{"formula": "In₂O₃ in the amorphous phase", "case": "O atom (bonded to 4 In at 2.07 to 2.38 Å), pristine structure from quench run 6", "xc": "LAK on r2SCAN geometries", "remark": "such values missed their lab check; a learned potential made the glass", "¹⁷O quadrupole coupling C_Q (eQV_zz/h) [MHz]": 2.58}
{"formula": "α-quartz GeO₂", "sg": "P3₁21", "case": "F–F defect pair (F_O–F_O), charge +1, spin 1/2, about C1 symmetry, nucleus: O with 3 Ge at 1.82 to 2.08 Å, 2.08 Å from the atom with the most spin", "xc": "DD-PBE0 on HSE06 geometries", "remark": "this charge is never the stable one", "¹⁷O isotropic hyperfine coupling constant [MHz]": -120, "¹⁷O anisotropic HFCC A_aniso (A∥ = A_iso + 2A_aniso) [MHz]": -13.2, "¹⁷O quadrupole coupling constant [MHz]": 7.50, "Voronoi spin population of the atom [electrons]": 0.090}
{"formula": "one C atom on free-standing graphene with a six-carbon vacancy (one hexagon) functionalized with 6 H atoms, one per rim carbon", "xc": "r2SCAN+rVV10", "remark": "not checked against measurements; roughly relaxed, and needn't be a minimum or a saddle", "E_rel at the neck of the widest channel, free-atom reference [eV]": 0.30}
{"formula": "fluorinated wurtzite ZnO(0001), with 5.6 bridging F per nm²", "case": "etch step *ZnF2 + *O + HF(g) + H2O(g) → *ZnF2-F + *O-H + H2O(g), where F is shared with Zn and Zn (HF splitting its H-F bond over ZnF2 and O, with H2O as the proton's relay), 1.08 nm² surface cell", "xc": "r2SCAN+rVV10", "remark": "the polar slab has an unscreened field", "zero-point correction to the activation barrier from the adsorbed state [eV]": -0.10, "ZPE correction to the transition-state energy (vs. separated reactants) [eV]": 0.10, "zero-point correction to the co-adsorption energy of both molecules before reaction [eV]": 0.20}
{"formula": "reaction Cu(hfac)(vtms)(g) + 2 Al(CH3)3(g) → CuAl(s) + Al(hfac)(CH3)2(g) + vtms(g) + 1/2 CH3CCH(g) + 5/2 CH4(g)", "case": "hfac: hexafluoroacetylacetonate, vtms: vinyltrimethylsilane, SiC5H12", "xc": "ωB97M(2) with measured sublimation enthalpies and rev-vdW-DF2's formation energy of the solid", "remark": "the same calculation in ωB97M-V missed its lab check", "ΔH_rxn(298 K) [eV]": -2.23}
{"formula": "reaction of [Hf(OH)₄(H₂O)₂] with C₆H₅NO₂ in water to give [Hf(C₆H₄NO₂)(OH)₃(H₂O)₂] and H₂O", "case": "ligand, in any protonation state: picolinate", "xc": "ωB97M-V/SMD//B3LYP-D4 with 12 explicit outer waters", "remark": "not checked against measurements, and ωB97M-V/SMD's mean absolute error on binding constants is 2.5 log units", "log K_eq at 25 °C": 5.7, "standard-state reaction Gibbs free energy (25 °C) [kJ mol⁻¹]": -32.7}
{"formula": "reaction Co(cyclo[C(CHCH3)CHCHCHCH])* → Co* + cyclo[C(CHCH3)CHCHCHCH]* on Co/Si-terminated CoSi2(110)", "xc": "rev-vdW-DF2", "remark": "this method puts whole depositions too far uphill; the surface itself rearranges", "reaction energy for separately adsorbed reactants and products [eV]": -0.47}
{"formula": "tungsten-doped 2H-MoS₂ (P63/mmc) at a doping level of 7.7×10²⁰ atoms/cm³ (4.17% Mo-site substitution)", "case": "layered bulk crystal, periodic neutral dopants, pristine r2SCAN+rVV10 cell, no SOC", "xc": "HSE06 on r2SCAN+rVV10 geometries", "remark": "not checked against measurements", "doped-to-undoped conduction band velocity ratio at the filling level for one electron per dopant, corrected for supercell band folding": 1.01, "unfolded CB spectral weight at E_F assuming 1 e⁻ per dopant [%]": 98, "projection of the conduction band onto W atoms at the Fermi energy for one electron per dopant atom [%]": 3.0, "pre-doping CB weight on the replaced atom at E_F for 1 e⁻ per dopant [%]": 2.9}
{"formula": "interstitial H near the interface of SiO2 on GaN(1-100)", "case": "3.5 Å into the amorphous SiO2 from interface 2, bonded to 1 O at charge +1, bonded to 1 Si at charge -1", "xc": "TASK", "remark": "one site in one model; one charge is only metastable; its depth differs with its charge; the same calculation in HSE06 missed its lab check", "defect transition level (+1/0) above E_V of GaN [eV]": 4.12}
{"formula": "hydroxylated (101) face of α-cristobalite SiO₂ with 4.9 OH nm⁻² present as single silanols", "case": "band of the symmetric Hf-Cl stretch of Cl bonded to Hf (mixed with the skeletal bend at Hf bonded to three Cl and three O; one mode per cell) at the reacting site after the step Ta-O-H* + HfCl4 → Ta-O-HfCl3* + HCl (earlier: TaCl5 binds at O-H and loses Cl as HCl, then H2O replaces the grafted group's Cl with OH, releasing HCl (four times)), cell area 1.6 nm²", "xc": "DFT (PBEsol)", "remark": "such values missed their lab check in r2SCAN+rVV10; the product may have lower forms; less sure, as it couples to atoms that were held", "harmonic frequency [cm-1]": 330}
{"formula": "bare C-type (bixbyite) Y₂O₃(111)", "case": "etch step *OH + *OH → *O + H2O(g) (H2O forming from OH and a neighbouring OH; once the site has reacted with 2 HBr), 1.94 nm² surface cell", "xc": "r2SCAN+rVV10", "remark": "not checked against measurements; a better way to the gas may need less; the initial surface may have a lower form; the saddle may be that of another motion", "effective activation energy E_a,eff (largest rise from any state to any subsequent state, desorption included) [eV]": 3.55}
{"formula": "adsorbed COOH on θ-CuAl₂(101) with mixed Al/Cu termination", "xc": "rev-vdW-DF2", "shortest adsorbate-to-substrate O–Al bond distance [Å]": 1.83, "shortest adsorbate-to-substrate C–Cu bond distance [Å]": 1.95, "longest O-C bond length in the adsorbate [Å]": 1.33, "r(O–H) within the adsorbate [Å]": 0.98}